Simulation summary

thermal ALD of Rh on Rh(111) using CpRh(butadiene) followed by HI and then H2, doses: 10 Pa for 2 s then 100 Pa for 10 s then 100 Pa for 10 s, with 5 s purges by a mean-field microkinetic model on optB88-vdW//rev-vdW-DF2 (worse than guessing on published processes) (remark: this model missed its lab check; the precursor already loosens a ligand as it lands; the model has no sink for the precursor's carbon, so any that stays limits growth; no growth of Rh; that may be false, as this functional puts deposition too far uphill) -> net Rh growth per cycle (100 °C) 0.10 atoms/nm²
thermal ALD of RhSi on Si-terminated MnP-type RhSi(011) (axes b < a < c) from Rh(Me-amd)(CO)2, then Si3H8, doses: 10 Pa for 2 s then 100 Pa for 10 s, with 5 s purges, Me-amd: N,N'-dimethylacetamidinate by a mean-field microkinetic model on optB88-vdW//rev-vdW-DF2 (worse than guessing on published processes) (remark: this model missed its lab check; growth from the precursor alone may be false; the precursor already loosens a ligand as it lands; the model has no sink for the precursor's carbon, so any that stays limits growth; unlimited, CVD-like growth from an endless supply of gas, with solid C favoured) -> net Rh growth per cycle (200 °C) 5.0 atoms/nm², net Si growth per cycle (200 °C) 6.7 atoms/nm², net Rh growth per cycle (300 °C) 670 atoms/nm², net Si growth per cycle (300 °C) 890 atoms/nm², net Rh growth per cycle (400 °C) 23000 atoms/nm², net Si growth per cycle (400 °C) 23000 atoms/nm²